{"compound": "ZrPt3Se5Te3", "space_group": "P3m1", "system": "S substituting for Se (site 5 of 5), 1 in 15", "method": "HSE06", "remark": "doubtful: it includes the strain energy of another functional's geometry", "ΔE_sub [eV]": -0.2}
{"compound": "BiMnCsCl6", "space_group": "P312, trigonal", "method": "PBEsol", "average volume per atom [Å³/atom]": 34}
{"compound": "RhTiAs", "space_group": "F-43m, cubic", "method": "SCAN+rVV10", "effective mass of electrons [mₑ]": 0.62}
{"compound": "ordered GeS1.5Se0.5", "space_group": "Cm, monoclinic", "system": "I_Se, with 16.7% iodine", "method": "r2SCAN+rVV10", "net μ_spin per cell [μB]": 1, "largest atomic spin magnetic moment [μB]": 0.122}